DFT results

With rev-vdW-DF2, we obtain for C2H4 on clean Ta-terminated θ-TaN(0001) (adsorbed without dissociation, 1.12/nm²) (remark: the surface is metastable, as it has a lower form) a shortest bond from adsorbate C to surface Ta of 2.27 Å.